Computed values

Within GGA-PBE, a neutral Hf vacancy (V_Hf) in HfSTe (space group P3m1, #156) (27-atom simulation cell) is found to have a density of states within about 0.4 eV of the Fermi level of 0.271 states/eV per atom.
Within DFT-LDA, W3Mo3B2P2 (space group Amm2) is found to have a density of states within about 0.4 eV of the Fermi level of 0.562 states/eV per atom.
Si substituting for Al in Nb4AlC3 (space group P63/mmc) (16.7% Si) was studied in GGA-PBE, where its density of states within about 0.4 eV of the Fermi level equals 0.328 states/eV per atom.
Ga3CoZn2Hf3 (space group P-6, #174) was studied in DFT-LDA, where its density of states within about 0.4 eV of the Fermi level equals 0.483 states/eV per atom.